DFT results

| crystal | symmetry | method | energy of mixing from Mn2CoGaN and Zn2CoGaN in the P4/mmm structure [meV/atom] |
|---|---|---|---|
| orthorhombic MnZnCoGaN | Pmmm | PET-OMat-S (machine-learned potential) | 64.05 |